Calculated properties

## (10-10)-oriented Ga2IrBa surface (space group R-3m), 12.3 Å thick layer
LDA results
work function: 3.0 eV

## (11-20)-oriented Ni3Fe4 surface (space group R3m), 4.9 Å thick layer
PBEsol results
work function: 4.3 eV

## (11-20)-oriented Sc2MgN surface (space group P6_3/mmc), 8.0 Å thick layer
r2SCAN+D3(BJ)-ATM results
work function: 3.3 eV

## (10-10)-oriented Ni3Pt2Co surface (space group P-3m1), 6.8 Å thick layer
HSE12s results
work function: 4.7 eV

## Ti3In3Al2 (space group P-62m), (10-10) surface, 19.2 Å film
AM05 results
work function: 3.5 eV

## (100)-oriented Sc4SbTe3 surface (space group I4/mmm), 11.6 Å thick layer
r²SCAN results
work function: 3.5 eV

## (100)-oriented In2PdRhLa surface (space group P4/nmm), 4.5 Å thick layer
r²SCAN results
work function: 3.5 eV

## (100)-oriented Bi2AuCa surface (space group I4/mmm), 4.7 Å thick layer
PBEsol results
work function: 3.9 eV

## (110)-oriented Ag5Zr3 surface (space group P4/mmm), 7.1 Å thick layer
r²SCAN results
work function: 4.1 eV

## Ca3Ag2Zn (space group Cmmm), (100) surface, 5.1 Å film
HSE06 results
work function: 2.6 eV

## (10-11)-oriented ZrBe2 surface (space group P6/mmm), 9.2 Å thick layer
mTASK results
remark: doubtful: the cells may differ in a second way, such as a distortion that only some of them made, so their differences needn't come from the stated change
work function: 2.9 eV

## Ni2InTe (space group Pbcm), (010) surface, 10.2 Å film
HSE06 results
work function: 4.4 eV

## Ag5Cu3 (space group R3m), (11-20) surface, 4.2 Å film
r²SCAN results
work function: 4.2 eV

## (11-20)-oriented ZnNiIrSr surface (space group R3m), 8.4 Å thick layer
PBEsol results
work function: 3.9 eV

## Hf2TaS3Se3 (space group R3), sheet, 2 layers
HSEsol+SOC results
remark: doubtful
work function: 5.0 eV

## (001)-oriented Sc2N surface (space group I4_1/amd), 7.1 Å thick layer
LDA results
work function: 2.4 eV

## (110)-oriented AlMo surface (space group Fd-3m), 4.4 Å thick layer
PBEsol results
work function: 4.6 eV

## MnAl4, (110) film, about 9 Å thick ({210} on the underlying cubic axes), with In for the outermost Al
PBEsol results
work function: 4.4 eV

## (010)-oriented CuNiZr2 surface (space group P2_1/m), 8.3 Å thick layer
PBEsol results
work function: 3.9 eV

## (100)-oriented YMg5Ca2 surface (space group I4/mmm), 8.0 Å thick layer
r2SCAN+D3(BJ)-ATM results
work function: 3.4 eV

## CoNiCu3 (space group R3m), (11-20) surface, 3.7 Å film
r²SCAN results
work function: 4.4 eV

## (110)-oriented CuPt5 surface (space group P4/mmm), 7.8 Å thick layer
r²SCAN results
work function: 5.6 eV

## (110)-oriented Ru3NbGe2 surface (space group P4/mmm), 4.2 Å thick layer
HSE06 results
work function: 4.6 eV

## (001)-oriented RhCa2N2 surface (space group I4/mmm), 12.2 Å thick layer
r²SCAN results
work function: 2.5 eV